Computed values

With r2SCAN meta-GGA, we obtain for ZnGdCsO3 (space group Cmcm, #63) an effective mass of electrons of 0.39 m0.
With r2SCAN meta-GGA, we obtain for ScLaO2S (space group P4mm, #99) an average net Bader charge per La atom of 2.06 e, an average net Bader charge per Sc atom of 2.04 e, an average net Bader charge per O atom of -1.37 e and an average net Bader charge per S atom of -1.37 e.
Calculations on BiTa3P6O24 (space group R3, #146) with r2SCAN meta-GGA yield a cell volume per atom of 15 Å³/atom.
With r2SCAN meta-GGA, we obtain for Ir3CoFe (space group R3m, #160) a density of states at the Fermi level of 0.95 per eV per atom.
Calculations on KFr2At3 (space group P-3m1, #164) with r2SCAN + spin-orbit coupling yield a bandgap (r2SCAN, SOC included) of 2.59 eV.
Calculations on PbCaTl2O6 (space group R3, #146) with r2SCAN shifted to the HSE06 gap yield a calculated excess of the optical onset over the energy gap of 0.49 eV, an optical absorption edge at 10 μm⁻¹ (direct transitions only) of 2.43 eV, an α at 589 nm (direct transitions only) of 5.8 per μm and an ideal solar cell efficiency for a 0.5 μm thick absorber with direct absorption only of 20.4 %.
With r2SCAN meta-GGA, we obtain for AuPdF6 (space group P21/c, #14) a hole effective mass along a of 0.76 m0 and a hole effective mass along the b axis of 2.5 m0.
With r2SCAN+U, we obtain for Sr4Ti4O11 (space group Pmm2) an average Bader volume of Sr of 16.0 Å3, an average Bader volume of Ti of 8.5 Å3 and an average Bader volume of O of 13.0 Å3.
Calculations on C19H17NO3 (space group P-1, #2) with HSE06 hybrid DFT yield a calculated band gap Eg of 2.8 eV.
With r2SCAN+rVV10, we obtain for PbK8Te6 (space group I-42m, #121) a density of states at the Fermi level of 0.23 per eV per atom.
With HSE06 hybrid DFT, we obtain for BaMg2Si2O7 (space group C2/c) a calculated band gap Eg of 6.5 eV.
Calculations on Ag3PF6Br2 (space group C2/m, #12) with HSE06 hybrid DFT yield a calculated band gap Eg of 3.2 eV.